Simulation summary

Sc4InN5 (R-3m), (10-10)-plane biaxial strain: +1.5%, cell clamped out of plane
functional: PBE
mean distance to the nearest neighbour: 2.280 Å
shortest distance from N to its first shell of neighbours: 2.261 Å
longest distance from N to its first shell of neighbours: 2.359 Å

GeSi5 (P-1), same cell size and shape as SnSi5
functional: LDA
mean distance to the nearest neighbour: 2.402 Å
mean distance from the Ge site to its 4 nearest neighbours: 2.449 Å

A15 V3Pt (Pm-3n), +3% [001] uniaxial strain, lateral dimensions fixed
functional: PBE
mean distance to the nearest neighbour: 2.484 Å
shortest distance from V to its first shell of neighbours: 2.382 Å
longest distance from V to its first shell of neighbours: 3.014 Å

rutile germania, (001)-plane biaxial strain: +3%, cell clamped out of plane
functional: PBE
mean distance to the nearest neighbour: 1.910 Å
shortest distance from Ge to its first shell of neighbours: 1.910 Å
longest distance from Ge to its first shell of neighbours: 2.029 Å

YScAlN3 (Cm), +3% [010] uniaxial strain, lateral dimensions fixed
functional: r2SCAN
mean distance to the nearest neighbour: 2.208 Å
shortest distance from Al to its first shell of neighbours: 2.086 Å
longest distance from Al to its first shell of neighbours: 2.232 Å

lanthanum scandate (LaScO3) (P3m1), same cell size and shape as LaLuO3
functional: PBE
mean distance to the nearest neighbour: 2.204 Å
mean distance from the Sc site to its 4 nearest neighbours: 2.128 Å

barium iron niobate (Ba2FeNbO6) (P4/mmm), (001)-plane biaxial strain: +1.5%, cell clamped out of plane
functional: PBEsol
mean distance to the nearest neighbour: 2.156 Å
shortest distance from O to its first shell of neighbours: 1.958 Å
longest distance from O to its first shell of neighbours: 2.173 Å

AuGaCl4 (C2/m), at 3 GPa
functional: PBE+D3(BJ)
remark: doubtful
mean distance to the nearest neighbour: 2.245 Å

WV2S6, two-dimensional structure
functional: PBE
mean distance to the nearest neighbour: 2.364 Å
height between the outermost atoms: 3.083 Å
lattice constant a: 3.182 Å
lattice constant b: 16.56 Å
mean distance from the V site to its 6 nearest neighbours: 2.360 Å

HfPdSi (Pnma), +0.75% shear, axes [001] and [010]
functional: PBE
mean distance to the nearest neighbour: 2.571 Å
shortest distance from Hf to its first shell of neighbours: 2.738 Å
longest distance from Hf to its first shell of neighbours: 3.468 Å

FeTaSe4 (P-6m2), on the lattice of FeTaS4
functional: rev-vdW-DF2
mean distance to the nearest neighbour: 2.468 Å
mean distance from the Se site to its 3 nearest neighbours: 2.468 Å

Ag2Ni3Sn2 (C2/m), -3.6% biaxial strain in the (001) plane, other dimensions held
functional: PBEsol
mean distance to the nearest neighbour: 2.490 Å
shortest distance from Ni to its first shell of neighbours: 2.475 Å
longest distance from Ni to its first shell of neighbours: 2.665 Å

Pt2Pd2GeSi3 (Pm), +1% biaxial strain in the (001) plane, other dimensions held
functional: PBE
mean distance to the nearest neighbour: 2.458 Å
shortest distance from Si to its first shell of neighbours: 2.418 Å
longest distance from Si to its first shell of neighbours: 2.950 Å

Co3Cu2 (Immm), +1.6% [100] uniaxial strain, lateral dimensions fixed
functional: LDA
mean distance to the nearest neighbour: 2.416 Å
shortest distance from Cu to its first shell of neighbours: 2.409 Å
longest distance from Cu to its first shell of neighbours: 2.476 Å

SnSi7 (P3m1), same cell size and shape as GeSi7
functional: r2SCAN
mean distance to the nearest neighbour: 2.334 Å
mean distance from the Sn site to its 4 nearest neighbours: 2.475 Å

MgCd5S3Te3 (Pm), +3.6% biaxial strain in the (001) plane, other dimensions held
functional: PBE
mean distance to the nearest neighbour: 2.672 Å
shortest distance from Mg to its first shell of neighbours: 2.517 Å
longest distance from Mg to its first shell of neighbours: 2.970 Å